Calculated properties

Within rev-vdW-DF2//r2SCAN+rVV10, InCl₃/hydroxylated bixbyite In₂O₃(111), bridging OH density 3.4 nm⁻² (coverage 0.56 per nm², intact) (remark: not checked against measurements; counts from the monomer, though the vapour can be largely dimers) is found to have an adsorption energy, defined as E(adsorbate/surface) − E(surface) − E(free adsorbate) of -2.25 eV.
Within RPBE//rev-vdW-DF2, Al(N(CH3)2)(CH3)2 adsorbed on Mo(111) (remark: the same calculation in rev-vdW-DF2 missed its lab check) is found to have an energy of adsorption (negative = exothermic) of -2.01 eV and a formation energy relative to Al(s), CH₄(g), NH₃(g) and H₂(g) of 1.38 eV.
Within rev-vdW-DF2//r2SCAN+rVV10, pyrrole adsorbed on amorphous SiO2 with 4.1 Si-CH3 per nm² (coverage 0.69 per nm², intact) (remark: not checked against measurements; one small patch, and a learned potential made the glass) is found to have an adsorption energy, defined as E(adsorbate/surface) − E(surface) − E(free adsorbate) of -0.62 eV.
Within rev-vdW-DF2//r2SCAN+rVV10, Si₂Cl₆ on clean anatase TiO₂(101) (coverage 0.86 per nm², intact) (remark: not checked against measurements; at best metastable, as a reacted form is lower in r2SCAN+rVV10) is found to have an adsorption energy, defined as E(adsorbate/surface) − E(surface) − E(free adsorbate) of -0.65 eV.